Computed values

hybrid DFT (HSE06) run on O vacancy near the interface of monoclinic ZrO2(001) on amorphous SiO2, 0.8 Å into the monoclinic ZrO2 from interface 2, at a site bonded to 2 Zr, Fermi level at the VBM of monoclinic ZrO2, against O2 molecules (remark: one site in one model; not checked against measurements) finished: formation energy, charge state +2 = -1.75 eV, formation energy, charge state +1 = 2.03 eV, formation energy, charge state 0 = 6.41 eV, formation energy, charge state -1 = 11.48 eV
r2SCAN+rVV10//rev-vdW-DF2 run on cyclo[C(CH3)(O)CHCCCH](ads) on Rh(100) (remark: the same calculation in rev-vdW-DF2 missed its lab check) finished: formation energy taking CH4(g), H2O(g) and H2(g) as reference states = 6.75 eV
DFT (r2SCAN) run on interstitial H near the Si3N4/Si(111) interface, 0.3 Å into the Si from interface 1, bonded to 1 N at charge +1, bonded to 1 Si at charge -1, Fermi level at the VBM of Si, against H2 molecules (remark: one site in one model; not checked against measurements) finished: formation energy, charge state 0 = 0.91 eV, formation energy, charge state -1 = 1.98 eV
optB88-vdW//rev-vdW-DF2 run on SiHI2(ads) on Mo3Si(110) (Si-term., 3.0 CO/nm² preadsorbed), surface cell area 1.35 nm² (remark: the same calculation in rev-vdW-DF2 missed its lab check on clean surfaces) finished: formation energy taking HI(g), SiH4(g) and H2(g) as reference states = -3.36 eV
HISS run on Si-site vacancy close to the SiO2/4H-SiC interface, model 4 with SiO2 on both polar faces, 6.4 Å into the 4H-SiC from interface 2, the C face, (000-1), of 4H-SiC against SiO2, at a site bonded to 4 C, Fermi level at the VBM of 4H-SiC, against Si (remark: one site in one model; not checked against measurements) finished: formation energy, charge state -1 = 9.98 eV, formation energy, charge state -2 = 12.85 eV, formation energy, charge state -3 = 16.10 eV, formation energy, charge state -4 = 19.85 eV
optB88-vdW//rev-vdW-DF2 run on OCHCH2CO adsorbed on Ir(100) (remark: the same calculation in rev-vdW-DF2 missed its lab check) finished: formation energy taking H2O(g), CH4(g) and H2(g) as reference states = 2.90 eV
optB88-vdW//rev-vdW-DF2 run on HfCpNCl adsorbed on Hf/N-terminated HfN(100) (remark: the same calculation in rev-vdW-DF2 missed its lab check) finished: formation energy w.r.t. Hf(s) + CH4(g) + HCl(g) + NH3(g) + H2(g) = 0.62 eV
RPBE//rev-vdW-DF2 run on C2H5 coadsorbed with acac on Mo(110) (acac preadsorbed at 2.3 nm⁻²), 1.75 nm² cell, acac: acetylacetonate (remark: the same calculation in rev-vdW-DF2 missed its lab check on clean surfaces; the layer has a lower arrangement that the search missed) finished: ΔE_form (ref. CH4(g) and H2(g)) = 1.96 eV
hybrid DFT (HSE06) run on interstitial O in amorphous In-Zn oxide (In:Zn = 5:1), at a site where it rests at charge 0 as a peroxide ion, with O bonded to Zn at 1.95 Å, In at 2.36 Å, and O bonded to Zn at 2.12 Å, In at 2.15 Å, Fermi level at the conduction band minimum, against ½O2 (remark: a learned potential made the glass; not checked against measurements, and a related check on crystals missed; one site in one model; includes a lasting rearrangement of the glass) finished: formation energy of the defect in the -2 charge state = -0.40 eV
DFT (r2SCAN) run on fluorine substituting for oxygen in amorphous indium gallium oxide with In:Ga = 2:1, O site, d(O–Ga) = 1.87, 1.89 Å and d(O–In) = 2.41, 2.47 Å in the defect-free cell, E_F = E_CBM, chemical potentials from ½F2 and ½O2 (remark: a learned potential made the glass; not checked against measurements; one site in one model; includes a lasting rearrangement of the glass) finished: formation energy of the defect in the +1 charge state = -0.57 eV
DFT (r2SCAN) run on interface-adjacent O interstitial in the Al2SiO5/GaN(0001) heterostructure, 4.6 Å into the amorphous Al2SiO5 from interface 2, the N face, (000-1), of GaN against Al2SiO5, bonded to 2 Al + 1 O at charge 0, bonded to 2 Al at charge -2, Fermi level at the VBM of GaN, against O2 molecules (remark: one site in one model; its depth differs with its charge; not checked against measurements) finished: formation energy, charge state -1 = 1.58 eV
optB88-vdW//rev-vdW-DF2 run on atomic O adsorbed on Al/Cu-terminated η2-CuAl(001) (axes b < c < a) (remark: the same calculation in rev-vdW-DF2 missed its lab check) finished: ΔE_form (ref. H2O(g) and H2(g)) = -1.52 eV
HISS run on a Ga vacancy near the interface of SiO2 on the polar faces of GaN, 0.6 Å into the GaN from interface 1, the Ga face, (0001), of GaN against SiO2, at a site bonded to 3 N + 1 O, Fermi level at the VBM of GaN, against α-Ga (remark: one site in one model; includes a wider rearrangement of the stack; a hybrid's energy for a metal is a doubtful reference; not checked against measurements) finished: formation energy, charge state +4 = -0.29 eV, formation energy, charge state +1 = 2.86 eV, formation energy, charge state -2 = 12.11 eV
optB88-vdW//rev-vdW-DF2 run on SiClCH3 adsorbed on the Co/Si-terminated CoSi2(110) surface (remark: the same calculation in rev-vdW-DF2 missed its lab check) finished: E_form using CH4, SiH4, HCl and H2 gases as references = -1.41 eV
HISS run on V_As near the interface of coherently strained Al0.25Ga0.75As on GaAs(001), 6.4 Å into the GaAs from interface 1, at a site bonded to 4 Ga, Fermi level at the VBM of GaAs, against grey As (remark: one site in one model; not checked against measurements) finished: formation energy, charge state +3 = 2.99 eV, formation energy, charge state +2 = 3.27 eV, formation energy, charge state +1 = 3.34 eV, formation energy, charge state 0 = 4.34 eV, formation energy, charge state -1 = 5.26 eV
DFT (r2SCAN) run on Si vacancy near the interface of pseudomorphic Si on Si0.75Ge0.25(001), d = 7.6 Å from interface 1 into Si0.75Ge0.25, Ge_1Si_3 coordination, Fermi level at the Si0.75Ge0.25 valence-band maximum, Si reference (remark: one site in one model; a broken-symmetry spin state; not checked against measurements) finished: formation energy, charge state 0 = 3.74 eV
rev-vdW-DF2 run on CHC on O-precovered Ru(10-15) (8.9 O/nm²), surface cell area 1.35 nm² (remark: this method missed its lab check on clean surfaces; the layer rearranges into a higher form than its reference, and a lower one may exist; the search may have missed a lower arrangement of the layer) finished: ΔE_form (ref. CH4(g) and H2(g)) = 2.36 eV, E_ads − E_ads(clean surface), positive if weaker = 1.08 eV
r2SCAN+rVV10//rev-vdW-DF2 run on surface-bound Al(C2H5) on aluminum-terminated Ni2Al3(10-11) (remark: the same calculation in rev-vdW-DF2 missed its lab check) finished: reaction energy of formation from solid aluminum, gaseous CH4 and gaseous H2 = 0.82 eV
DFT (r2SCAN) run on Cl on O's site in amorphous InGaZnO4 of low density (4.75 g/cm³), at an O site originally bonded to Zn at 1.95 Å, Zn at 2.00 Å, Zn at 2.05 Å, In at 2.06 Å, Fermi level at the conduction band minimum, against ½Cl2 and ½O2 (remark: a learned potential made the glass; not checked against measurements; one site in one model; includes a lasting rearrangement of the glass) finished: formation energy of the defect in the +1 charge state = 0.92 eV
hybrid DFT (HSE06) run on O_i near the interfaces of HfO2 with a SiO2 interlayer on Si(110), 0.0 Å into the amorphous SiO2 from interface 1, the upper (110) face of Si against SiO2, bonded to 2 Si at charge +2, bonded to 2 Si at charge 0, Fermi level at the VBM of Si, against O2 molecules (remark: one site in one model; not checked against measurements) finished: formation energy, charge state 0 = -4.05 eV
HISS run on oxygen vacancy near the interface between HfO2 and In-terminated InP(001), 1.2 Å into the amorphous HfO2 from interface 1, the upper cation-terminated (001) face of InP against HfO2, at a site bonded to 2 Hf + 1 In, Fermi level at the VBM of InP, against O2 molecules (remark: one site in one model; a nearby site is lower; a lower state of another sort isn't counted; a lower structure may be missing; not checked against measurements) finished: formation energy, charge state +2 = 2.19 eV
optB88-vdW//rev-vdW-DF2 run on SiH3SiH2SiH2 adsorbed on Co/Si-terminated CoSi(100) precovered with 3.2 Me-amd per nm², 1.56 nm² cell, Me-amd: N,N'-dimethylacetamidinate (remark: the same calculation in rev-vdW-DF2 missed its lab check on clean surfaces; the layer has a lower arrangement that the search missed) finished: ΔE_form (ref. SiH4(g) and H2(g)) = -0.67 eV
DD-PBE0 run on an O vacancy holding one H in amorphous In-W oxide (In:W = 14:1), mean over sites, Fermi level at the conduction band minimum, against ½O2 and ½H2 (remark: a learned potential made the glass; not checked against measurements; single trapped electrons weren't searched, and may be lower in hybrids) finished: formation energy of the defect in the +1 charge state = 2.91 eV
rev-vdW-DF2 run on SiCl3 adsorbed on Ni-terminated δ-Ni2Si(100) (axes b < a < c) precovered with 3.8 SiCl per nm², surface cell area 1.05 nm² (remark: this method missed its lab check on clean surfaces) finished: formation energy taking HCl(g), SiH4(g) and H2(g) as reference states = -4.06 eV, E_ads − E_ads(clean surface), positive if weaker = -0.10 eV
DFT (r2SCAN) run on O_i near the interfaces of Hf0.5Zr0.5O2 with a SiO2 interlayer on Si(001), 1.5 Å into the amorphous SiO2 from interface 2, the first interface of SiO2 with Hf0.5Zr0.5O2, bonded to 1 O + 1 Si at charge 0, bonded to 2 Si at charge -2, Fermi level at the VBM of Si, against O2 molecules (remark: one site in one model; the defect moves or rebonds away from this site; its depth differs with its charge; not checked against measurements) finished: formation energy, charge state -1 = 0.62 eV
HISS run on interstitial oxygen near the interface between amorphous SiO2 and amorphous InGaZnO4 in model 2, a-SiO2, 1.9 Å from interface 2, 1 O (q = +1) or 1 In + 1 Si (q = -2) neighbors, E_F at a-InGaZnO4 VBM, chemical potential from the O2 molecule (remark: one site in one model; not checked against measurements) finished: formation energy, charge state +1 = -0.44 eV, formation energy, charge state 0 = 1.56 eV
DFT (r2SCAN) run on a Si vacancy near the interface of Si2N2O on Si(001), 9.0 Å into the Si from interface 2, at a site bonded to 4 Si, Fermi level at the VBM of Si, against Si (remark: one site in one model; the defect moves or rebonds away from this site; not checked against measurements) finished: formation energy, charge state -1 = 4.31 eV, formation energy, charge state -2 = 5.02 eV
rev-vdW-DF2 run on Pt(CH3)3Cp adsorbed on Si-terminated PtSi(011) (axes b < a < c) precovered with 5.7 Cl per nm², surface cell area 1.58 nm² (remark: this method missed its lab check on clean surfaces) finished: formation energy (against Pt(CH3)3Cp(g)) = -0.43 eV
optB88-vdW//rev-vdW-DF2 run on atomic Ti adsorbed on Al-terminated γ-TiAl(110) precovered with 17.5 Al per nm², 1.37 nm² cell (remark: the same calculation in rev-vdW-DF2 missed its lab check on clean surfaces) finished: ΔE_form vs. Ti(s) = 0.89 eV, E_ads − E_ads(clean surface), positive if weaker = 0.32 eV
HISS run on O_i near the a-Al2O3/a-InGa3Zn2O8 interface, 4.4 Å into the amorphous InGa3Zn2O8 from interface 1, bonded to 1 In + 2 O at charge +2, bonded to 1 Ga + 1 In + 1 Zn at charge -2, Fermi level at the VBM of amorphous InGa3Zn2O8, against O2 molecules (remark: one site in one model; not checked against measurements) finished: formation energy, charge state 0 = 0.78 eV
RPBE//rev-vdW-DF2 run on SiH2I adsorbed on Si-terminated tetragonal MoSi2(112) precovered with 5.6 I per nm², 1.24 nm² cell (remark: the same calculation in rev-vdW-DF2 missed its lab check on clean surfaces; the surface itself rearranges; the layer rearranges into a higher form than its reference, and a lower one may exist; an adsorbed state may be short-lived; the search may have missed a lower arrangement of the layer) finished: formation energy taking SiH4(g), HI(g) and H2(g) as reference states = 0.64 eV, E_ads − E_ads(clean surface), positive if weaker = 1.77 eV
hybrid DFT (HSE06) run on V_Al near the interface of coherently strained Al0.25Ga0.75N on GaN(0001), 1.0 Å into the Al0.25Ga0.75N from interface 2, the N face, (000-1), of GaN against Al0.25Ga0.75N, at a site bonded to 4 N, Fermi level at the VBM of GaN, against fcc Al (remark: one site in one model; the defect moves or rebonds away from this site; a hybrid's energy for a metal is a doubtful reference; not checked against measurements) finished: formation energy, charge state +4 = 7.14 eV, formation energy, charge state +3 = 7.17 eV, formation energy, charge state +2 = 8.10 eV